Computed values

| Formula | Symmetry | Case | Functional | Remark | Substitution energy E_sub [eV] |
|---|---|---|---|---|---|
| RhNi5Cu6 | P2/m | Fe substituting for Ni (next to 8 Cu and 4 Ni), 1 in 10 | r2SCAN | - | -0.17 |
| orthorhombic YAsTe | No. 62 | Sb on the Te site, 1 in 8 | MS-B86bl | doubtful: it includes the strain energy of another functional's geometry | 1.40 |